Calculated properties

Calculations on ScSnH (scandium tin hydride) in P-6m2 with derived from r2SCAN, and from the RPA on the lowest face (on RPBE's orbitals, with r2SCAN's relaxation) yield a RPA-based ideal brittle fracture toughness K_G of 0.498 MPa √m.